Formula  Symmetry  System  Functional  E$_{vac}$ − E$_F$ [eV]
barium lanthanum telluride (BaLaTe$_2$)  #166  (10$\bar{1}$0) slab, 5.4 Å film  HSE06  2.96
vanadium chromium aluminum carbide (V$_3$CrAl$_2$C$_2$)  #156  (11$\bar{2}$0) slab, 4.3 Å film  r²SCAN  4.15
La$_2$Co$_2$Ge$_2$N  #12  (010) slab, 7.9 Å film  r²SCAN  3.72
Ba$_2$Rh intermetallic  #136  (110) slab, 10.1 Å film  r2SCAN+SOC  2.08
MoPd$_{12}$ intermetallic  #204  (001) slab, 11.0 Å film  WC  5.00
lanthanum gallium oxide (La$_3$GaO)  #12  (010) slab, 8.7 Å film  r2SCAN+D3(BJ)-ATM  2.61
Fe$_3$Co$_2$Ni$_2$ intermetallic  #160  (11$\bar{2}$0) slab, 4.9 Å film  GGA-PBEsol  4.37
BaIr$_2$ intermetallic  #212  (001) slab, 5.0 Å film  GGA-PBEsol  3.26